Simulation summary

Q: What does ωB97M-V//PBE0-D3(BJ) give for the gas-phase reaction CdCl2 → CdCl + Cl?
A: The bond dissociation enthalpy at 298 K is 388.5 kJ/mol, the Gibbs energy of reaction at 298 K and 1 bar is 348 kJ/mol, the Gibbs energy of reaction at 500 K and 1 bar is 319 kJ/mol and the Gibbs energy of reaction at 700 K and 1 bar is 290 kJ/mol.

Task: estimate the CCSD(T)//PBE0-D3(BJ) result for the gas-phase reaction BeMe2 → BeMe + Me (remark: not checked against measurements).
Answer: bond dissociation enthalpy at 298 K 388.3 kJ/mol

Task: estimate the ωB97M-V//PBE0-D3(BJ) result for the gas-phase reaction Ta(NtBu)(NEtMe)3 → Ta(NtBu)(NEtMe)2 + NEtMe (remark: not checked against measurements).
Answer: bond dissociation enthalpy at 298 K 380.4 kJ/mol, Gibbs energy of reaction at 298 K and 1 bar 317 kJ/mol, Gibbs energy of reaction at 500 K and 1 bar 272 kJ/mol and Gibbs energy of reaction at 700 K and 1 bar 228 kJ/mol

Q: What does ωB97M-V//PBE0-D3(BJ) give for the gas-phase reaction BiH2(nPr) → BiH2 + nPr (remark: not checked against measurements)?
A: The bond dissociation enthalpy at 298 K is 191.3 kJ/mol, the Gibbs energy of reaction at 298 K and 1 bar is 139 kJ/mol, the Gibbs energy of reaction at 500 K and 1 bar is 103 kJ/mol and the Gibbs energy of reaction at 700 K and 1 bar is 67 kJ/mol.

Task: estimate the ωB97M(2)//PBE0-D3(BJ) result for the gas-phase reaction MoO2Cl2(NMe3) → MoO2Cl2 + NMe3 (remark: this method missed its lab check).
Answer: bond dissociation enthalpy at 298 K 92.2 kJ/mol

Task: estimate the PBE0-D3(BJ) result for the gas-phase reaction AlMe2(OEt) → AlMe2 + OEt (remark: not checked against measurements).
Answer: bond dissociation enthalpy at 298 K 456.7 kJ/mol and reaction entropy at 298 K and 1 bar 170 J/(mol K)

Q: What does ωB97M-V//PBE0-D3(BJ) give for the gas-phase reaction Ag(dmae) → Ag + dmae (dmae: 2-dimethylaminoethoxo) (remark: not checked against measurements)?
A: The bond dissociation enthalpy at 298 K is 223.5 kJ/mol, the Gibbs energy of reaction at 298 K and 1 bar is 183 kJ/mol, the Gibbs energy of reaction at 500 K and 1 bar is 155 kJ/mol and the Gibbs energy of reaction at 700 K and 1 bar is 126 kJ/mol.

Task: estimate the r2SCAN-D4//PBE0-D3(BJ) result for the gas-phase reaction NBr2 → NBr + Br (remark: not checked against measurements).
Answer: bond dissociation enthalpy at 298 K 159.5 kJ/mol

Task: estimate the ωB97M(2)//PBE0-D3(BJ) result for the gas-phase reaction AlH3(OH2) → AlH3 + H2O (remark: this method missed its lab check).
Answer: bond dissociation enthalpy at 298 K 75.4 kJ/mol

Q: What does r2SCAN-D4//PBE0-D3(BJ) give for the gas-phase reaction Hf(OMe)4(OMe2) → Hf(OMe)4 + Me2O (remark: not checked against measurements)?
A: The bond dissociation enthalpy at 298 K is 46.1 kJ/mol.

Q: What does r2SCAN-D4//PBE0-D3(BJ) give for the gas-phase reaction AuMe3(thf) → AuMe3 + THF (thf: tetrahydrofuran) (remark: this method missed its lab check)?
A: The bond dissociation enthalpy at 298 K is 80.4 kJ/mol.

Task: estimate the CCSD(T)//PBE0-D3(BJ) result for the gas-phase reaction InMe(OH)2 → In(OH)2 + Me (remark: not checked against measurements).
Answer: bond dissociation enthalpy at 298 K 262.7 kJ/mol

Task: estimate the PBE0-D3(BJ) result for the gas-phase reaction AlMe3(thf) → AlMe3 + THF (thf: tetrahydrofuran) (remark: this method missed its lab check).
Answer: bond dissociation enthalpy at 298 K 90.2 kJ/mol and reaction entropy at 298 K and 1 bar 169 J/(mol K)

Task: estimate the r2SCAN-D4//PBE0-D3(BJ) result for the gas-phase reaction Pb(OH)3 → Pb(OH)2 + OH (remark: not checked against measurements).
Answer: bond dissociation enthalpy at 298 K 107.4 kJ/mol

Task: estimate the r2SCAN-D4//PBE0-D3(BJ) result for the gas-phase reaction Ba(NEt2)2 → Ba(NEt2) + NEt2 (remark: not checked against measurements).
Answer: bond dissociation enthalpy at 298 K 250.4 kJ/mol

Task: estimate the ωB97M(2)//PBE0-D3(BJ) result for the gas-phase reaction AuBr → Au + Br (remark: not checked against measurements).
Answer: bond dissociation enthalpy at 298 K 256.7 kJ/mol

Task: estimate the ωB97M-V//PBE0-D3(BJ) result for the gas-phase reaction Sc(acac)3 → Sc(acac)2 + acac (acac: acetylacetonato) (remark: not checked against measurements; the functionals disagree widely).
Answer: bond dissociation enthalpy at 298 K 492.8 kJ/mol, Gibbs energy of reaction at 298 K and 1 bar 433 kJ/mol, Gibbs energy of reaction at 500 K and 1 bar 390 kJ/mol and Gibbs energy of reaction at 700 K and 1 bar 346 kJ/mol

Q: What does CCSD(T)//PBE0-D3(BJ) give for the gas-phase reaction Sn(iPr)Cl3 → SnCl3 + iPr?
A: The bond dissociation enthalpy at 298 K is 271.9 kJ/mol.

Q: What does ωB97M-V//PBE0-D3(BJ) give for the gas-phase reaction AgH → Ag + H (remark: not checked against measurements)?
A: The bond dissociation enthalpy at 298 K is 234.6 kJ/mol, the Gibbs energy of reaction at 298 K and 1 bar is 210 kJ/mol, the Gibbs energy of reaction at 500 K and 1 bar is 192 kJ/mol and the Gibbs energy of reaction at 700 K and 1 bar is 174 kJ/mol.

Task: estimate the PBE0-D3(BJ) result for the gas-phase reaction NbFCl4 → NbCl4 + F (remark: not checked against measurements).
Answer: bond dissociation enthalpy at 298 K 428.8 kJ/mol and reaction entropy at 298 K and 1 bar 146 J/(mol K)

Task: estimate the ωB97M(2)//PBE0-D3(BJ) result for the gas-phase reaction SiCl3(OtBu) → SiCl3 + OtBu (remark: not checked against measurements).
Answer: bond dissociation enthalpy at 298 K 501.3 kJ/mol

Q: What does r2SCAN-D4//PBE0-D3(BJ) give for the gas-phase reaction B(OH)3 → B(OH)2 + OH (remark: not checked against measurements)?
A: The bond dissociation enthalpy at 298 K is 589.1 kJ/mol.

Q: What does ωB97M-V//PBE0-D3(BJ) give for the gas-phase reaction InBr3(C2H4) → InBr3 + C2H4 (remark: this method missed its lab check)?
A: The bond dissociation enthalpy at 298 K is 48.7 kJ/mol, the Gibbs energy of reaction at 298 K and 1 bar is 11 kJ/mol, the Gibbs energy of reaction at 500 K and 1 bar is -17 kJ/mol and the Gibbs energy of reaction at 700 K and 1 bar is -44 kJ/mol.

Task: estimate the PBE0-D3(BJ) result for the gas-phase reaction BEtCl2 → BCl2 + Et (remark: not checked against measurements).
Answer: bond dissociation enthalpy at 298 K 415.3 kJ/mol and reaction entropy at 298 K and 1 bar 186 J/(mol K)